First-principles data

VPd3Pt4 [C2/m, #12] / r2SCAN / average Bader charge of V: 1.44 e / average Bader charge of Pd: 0.00 e / average Bader charge of Pt: -0.36 e
KHg2RhBr8 [P-1] / r2SCAN+rVV10 / average Bader charge of K: 0.85 e / average Bader charge of Hg: 0.73 e / average Bader charge of Rh: 0.73 e / average Bader charge of Br: -0.38 e
Y2CTe [P63/mmc, #194] / r2SCAN / average Bader charge of Y: 1.82 e / average Bader charge of C: -2.31 e / average Bader charge of Te: -1.32 e
Y2Ag5 [Ibam, #72] / r2SCAN / average Bader charge of Y: 1.69 e / average Bader charge of Ag: -0.67 e
Zr4InC2 [R-3m] / r2SCAN / average Bader charge of Zr: 1.35 e / average Bader charge of In: -0.96 e / average Bader charge of C: -2.21 e
CrICl2 [C2/m] / r2SCAN+U+rVV10 / average Bader charge of Cr: 1.51 e / average Bader charge of I: -0.33 e / average Bader charge of Cl: -0.59 e
Hf2C [Pnma] / r2SCAN / average Bader charge of Hf: 1.19 e / average Bader charge of C: -2.38 e
Zr2PS2 [R-3m, #166] / r2SCAN+rVV10 / average Bader charge of Zr: 1.97 e / average Bader charge of P: -1.76 e / average Bader charge of S: -1.09 e
C14H9IN4O2 [P-1, #2] / r2SCAN+rVV10 / average Bader charge of C: 0.09 e / average Bader charge of H: 0.10 e / average Bader charge of O: -0.50 e / average Bader charge of N: -0.32 e / average Bader charge of I: 0.15 e
BaAg6Sn2 [P4/mmm, #123] / r2SCAN / average Bader charge of Ba: 1.29 e / average Bader charge of Ag: -0.14 e / average Bader charge of Sn: -0.24 e
Hf2Zr7Rh2 [C2/m, #12] / r2SCAN / average Bader charge of Hf: 0.92 e / average Bader charge of Zr: 0.32 e / average Bader charge of Rh: -2.05 e
Cu2MnTe2 [F-43m, #216] / r2SCAN / average Bader charge of Cu: 0.12 e / average Bader charge of Mn: 0.97 e / average Bader charge of Te: -0.60 e